Within DFT (r2SCAN), pyrochlore iridate Ir₂Eu₂O₇ is found to have a Fermi-level DOS projected onto Eu 5d orbitals (per eV per Eu atom) of 0.091, a Fermi-level DOS projected onto Eu 4f orbitals (per eV per Eu atom) of 3.42, a Fermi-level DOS projected onto Ir 5d orbitals (per eV per Ir atom) of 1.23 and a Fermi-level DOS projected onto O 2p orbitals (per eV per O atom) of 0.29. ZnAu₅ [No. 123] was studied in DFT (r2SCAN), where its Fermi-level DOS projected onto Au 5d orbitals (per eV per Au atom) equals 0.079 and its Fermi-level DOS projected onto Zn 3d orbitals (per eV per Zn atom) equals 0.006. Within DFT (r2SCAN), SmPdTl [P-62m] is found to have a Fermi-level DOS projected onto Sm 5d orbitals (per eV per Sm atom) of 0.94, a Fermi-level DOS projected onto Pd 4d orbitals (per eV per Pd atom) of 0.20, a Fermi-level DOS projected onto Tl 6s orbitals (per eV per Tl atom) of 0.033 and a Fermi-level DOS projected onto Tl 6p orbitals (per eV per Tl atom) of 0.83. Within DFT (r2SCAN), Ga₅PtLa₂ [No. 63] is found to have a Fermi-level DOS projected onto La 5d orbitals (per eV per La atom) of 0.44, a Fermi-level DOS projected onto La 4f orbitals (per eV per La atom) of 0.067, a Fermi-level DOS projected onto Pt 5d orbitals (per eV per Pt atom) of 0.17, a Fermi-level DOS projected onto Ga 4s orbitals (per eV per Ga atom) of 0.019 and a Fermi-level DOS projected onto Ga 4p orbitals (per eV per Ga atom) of 0.20.